DFT results

[r2SCAN+rVV10] β-SbBr3: calculated lowest direct bandgap = 3.40 eV
[hybrid DFT (HSE06)] Pt4Sn3As2Se3 (R3): calculated lowest direct bandgap = 1.16 eV